When H at an interstitial site ($\mathrm{H_{i}}$) in θ-alumina (charge 0, spin 1/2, about Cs symmetry, nucleus: Al with 6 O at 1.83 to 2.01 Å, 4.29 Å from the atom with the most spin) is calculated with HSE (remark: this charge is never the stable one), the e²qQ/h of ²⁷Al is 4.24 MHz, the quadrupolar asymmetry parameter η$_{Q}$ is 0.88, the integrated spin magnetization in the atom's Voronoi volume is 0.005 electrons, the atomic s spin population ρ$_{s}$ (PAW sphere) is 0.002 electrons, the l = 1 component of the spin population in the atom's PAW sphere is 0.003 electrons and the d contribution to the site's PAW-sphere spin magnetisation is 0.001 electrons.